r²SCAN+U (on a learned potential's structures, which DFT didn't relax again where its forces were small, with any size correction from that potential's own relaxations) predicts that Mn7O8 in Fm-3m (ion: Li, by: interstitial, directions: 1) (remark: here with no correction for the supercell's size) has a migration energy Em of Li_i along the easiest route of 3.13 eV.